First-principles data

When Li2RhO3 (space group C2/m) is calculated with DFT (r2SCAN) (remark: the magnetic order is undecided), the magnetic moment is 0.17 μ_B/atom.

We ran DFT (r2SCAN) on Cs3Au3SbP (space group R3m) and found that its magnetic moment is 0.00 μ_B/atom.

We ran DFT-PBE on La4Ni3Zn5 (space group Pm) and found that its magnetic moment is 0.00 μ_B/atom.

We ran DFT (r2SCAN) on FeCo2Ir2 (space group R-3m) (remark: the magnetic order is undecided) and found that its magnetic moment is 1.56 μ_B/atom.

When SrEuS2 (space group R-3m) is calculated with DFT (r2SCAN), the magnetic moment is 1.75 μ_B/atom.

When La3TaO4N2 (space group Pc) is calculated with DFT (r2SCAN), the magnetic moment is 0.00 μ_B/atom.

When LuOBr (space group Pmmn) is calculated with r²SCAN+rVV10, the magnetic moment is 0.00 μ_B/atom.

When Ti3WC (space group Pm-3m) is calculated with DFT (r2SCAN), the magnetic moment is 0.00 μ_B/atom.